Calculated properties

[HSE06 on r²SCAN geometries] amorphous Ga-Zn oxide (Ga:Zn = 1:5), Zn atom (bonded to 4 O; 3.30 Å from the defect) at an O vacancy with one H 2.6 Å away (charge -1; as H on metal; the missing O was bonded to 1 Ga and 2 Zn; the metals nearest to the vacant site are Zn at 1.4 Å, Zn at 1.5 Å, Zn at 1.8 Å, Ga at 2.5 Å and Zn at 2.9 Å) (remark: such values missed their lab check; a learned potential made the glass; it may ionize in a larger cell; metals trap two of the electrons, and in HSE06 such forms are almost never as stable as charge +1): nuclear quadrupole coupling constant C_Q of ⁶⁷Zn = -25.6 MHz
[r²SCAN with semicore states] amorphous indium zinc oxide with an atomic In:Zn ratio of 2:1, Zn atom (bonded to 4 O at 1.92 to 1.98 Å), pristine, quenched model 6 (remark: such values missed their lab check; a learned potential made the glass): nuclear quadrupole coupling constant C_Q of ⁶⁷Zn = -13.8 MHz
[r²SCAN with semicore states] amorphous Ga-Zn oxide (Ga:Zn = 1:2), Zn atom (bonded to 4 O at 1.92 to 2.01 Å), defect-free, quenched sample 7 (remark: such values missed their lab check; a learned potential made the glass; the sign means little, as η is near 1): nuclear quadrupole coupling constant C_Q of ⁶⁷Zn = -16.3 MHz
[LAK on r²SCAN geometries] amorphous indium zinc oxide with an atomic In:Zn ratio of 1:3, Zn atom (bonded to 4 O at 1.95 to 2.02 Å), pristine, quenched model 6 (remark: such values missed their lab check; a learned potential made the glass): nuclear quadrupole coupling constant C_Q of ⁶⁷Zn = 15.5 MHz
[LAK on r²SCAN geometries] amorphous indium zinc oxide with an atomic In:Zn ratio of 1:5, Zn atom (bonded to 4 O at 1.96 to 2.06 Å), pristine, quenched model 3 (remark: such values missed their lab check; a learned potential made the glass): nuclear quadrupole coupling constant C_Q of ⁶⁷Zn = -11.3 MHz
[HSE06 on r²SCAN geometries] amorphous gallium zinc oxide with an atomic Ga:Zn ratio of 1:1, Zn atom (bonded to 4 O; 3.84 Å from the defect) at an O vacancy (charge 0; the missing O was bonded to 3 Ga; nearest metals Ga at 1.5 Å, Ga at 1.9 Å, Ga at 2.1 Å, Zn at 3.2 Å and Zn at 3.6 Å) (remark: such values missed their lab check; a learned potential made the glass; includes a lasting rearrangement of the glass; the sign means little, as η is near 1): nuclear quadrupole coupling constant C_Q of ⁶⁷Zn = -30.2 MHz
[LAK on r²SCAN geometries] amorphous InGaZnO_x (In/Ga/Zn molar ratio 1/3/6), Zn atom (neighbours O at 2.01, 2.02, 2.04 and 2.07 Å; H at 1.69 Å; nearest metal Ga at 2.76 Å; 1.69 Å from the defect) at interstitial H (charge -1; as H on metal; nearest metals Zn at 1.7 Å, Ga at 1.7 Å, Zn at 2.5 Å, Zn at 2.9 Å and Zn at 3.1 Å) (remark: such values missed their lab check; a learned potential made the glass; usually not the lowest form at this charge): nuclear quadrupole coupling constant C_Q of ⁶⁷Zn = 12.4 MHz, EFG asymmetry parameter η = 0.48